Simulation summary

We ran HISS on an O vacancy near the Al2O3/As-terminated In0.5Ga0.5As(001) interface (5.2 Å into the amorphous Al2O3 from interface 2, the lower As-terminated (001) face of In0.5Ga0.5As against Al2O3, at a site bonded to 3 Al) (remark: one site in one model; shallow levels aren't counted) and found that its stable charge across the gap of In0.5Ga0.5As is 0.00 e.

When interstitial H near the pseudomorphic In0.5Ga0.5As/InP(001) interface (1.1 Å from interface 1 on the InP side, binds 1 P when charged +1 and 2 In when charged -1) is calculated with HISS (remark: one site in one model; shallow levels aren't counted; its depth differs with its charge), the stable charge across the gap of In0.5Ga0.5As is 1 e.